Simulation summary

Sr₃Sn₂Ge₂ [Immm, no. 71] / r2SCAN meta-GGA / mean interband ε2 from 800 to 2500 nm 16
Cs2KSn2Br7 [I4/mmm] / r²SCAN+rVV10 / calculated band gap 1.08 eV
Cu₃SiSe₄ [I4̄2m, no. 121] / r2SCAN meta-GGA / volume 20.5 Å³/atom
Zn(NH₃)CO₃ [Pna2₁, no. 33] / r²SCAN+rVV10 / hole mass (along b) 3.3 m_e / hole mass (along a) 5.8 m_e / hole mass (along c) 6.6 m_e